DFT results

## MgGeP₂ [I4̄2d, tetragonal]
r2SCAN results
energy of formation: -0.40 eV/atom

## CrCu5 [P4/mmm]
AM05 results
remark: not the ground state; doubtful: it includes the strain energy of another functional's geometry
energy of formation: 0.12 eV/atom

## LiLa₂C₃O₉F [P6̄m2, hexagonal]
r2SCAN results
energy of formation: -2.57 eV/atom

## VMoSe₃Te [P3m1, trigonal]
TM results
remark: doubtful: it includes the strain energy of another functional's geometry
energy of formation: -0.64 eV/atom

## ScPt₅S [P4/mmm, tetragonal]
r2SCAN results
energy of formation: -0.63 eV/atom

## HfIr₇ [Fm3̄m, cubic]
HSE06 results
remark: doubtful: it includes the strain energy of another functional's geometry
energy of formation: -0.42 eV/atom

## Ti2Nb2N3 [C2/m]
HSE06 results
remark: doubtful: it includes the strain energy of another functional's geometry
energy of formation: -1.40 eV/atom

## Sr₂AgCd [Amm2, orthorhombic]
HSE06 results
energy of formation: -0.27 eV/atom

## InAlAsSb [P3m1, trigonal]
PBEsol results
energy of formation: -0.17 eV/atom

## Al2Te3 [I41md]
LDA results
remark: doubtful: it includes the strain energy of another functional's geometry
energy of formation: -0.36 eV/atom
experiment: Al2Te3 (phase not stated): formation enthalpy = -78 kcal/mol (298 K, combustion microbomb calorimetry)

## CoPt₃ [C2/m, monoclinic]
HSE06 results
energy of formation: -0.33 eV/atom

## PbGe4SeTe4 [I4/mmm]
SCAN results
remark: doubtful: it includes the strain energy of another functional's geometry
energy of formation: -0.13 eV/atom